Simulation summary

Crystal & Space group & Case & Functional & Remark & Result \\
\hline
CaPbHfTiO6 & Pm & at 6 GPa & optB88-vdW & doubtful & orientationally averaged effective hole mass (harmonic average) 0.913 mₑ \\
ordered CoPdGe0.5Si1.5 & Pm & - & MACE-MPA-0 (machine-learned potential) & - & compression modulus 154 GPa \\
Pb3CdSn2S6 & Cmmm & biaxially strained by +0.75% in the (100) plane & GGA-PBEsol & - & volume per atom 24 Å^3/atom \\
PbZnSe2 & R-3m & 1 GPa & GGA-PBEsol & - & density of states within about 0.2 eV of the Fermi energy 0.061 states/eV per atom \\
Ge3Si3N8 & C2 & - & PET-OMat-S (machine-learned potential) & without LO-TO splitting & highest phonon wavenumber at q = 0 (without LO–TO splitting) 893 cm^-1 \\
Cu2NF & P-4m2 & - & GGA-PBE & - & volume per atom 12 Å^3/atom \\
TiSi3O8 & P3 & 1.5 GPa & GGA-PBEsol & doubtful & conduction-band effective mass 3.49 mₑ \\
ordered AlP0.5As0.5 & P-4m2 & - & PET-OMAD-S+D3(BJ) (machine-learned potential) & - & volume per atom 21 Å^3/atom \\
YZr2Ni3Al3 & Ima2 & - & LDA & doubtful: it includes the strain energy of another functional's geometry & formation energy from the elements -0.6 eV/atom \\
TaSi2C3 & P3m1 & - & GGA-PBEsol & - & ρ 6.552 g/cc; avg. NN distance rNN 1.936 angstrom; lattice parameter a 3.163 angstrom; unit-cell edge length c 15.98 angstrom; average nearest-neighbor distance at the 4-coordinate Ta site 2.054 angstrom \\
ordered Sc0.5In0.5N & R-3m & biaxially strained by -0.8% in the (0001) plane & GGA-PBEsol & - & lowest optical phonon frequency at Γ (imaginary shown as negative) 135.8 cm^-1; mean electronic dielectric constant ε∞ 9.027 \\
Ni3Sn2Sb2 & Cm & biaxially strained by -2.4% in the (001) plane & GGA-PBE & - & density of states within about 0.2 eV of the Fermi energy 0.400 states/eV per atom \\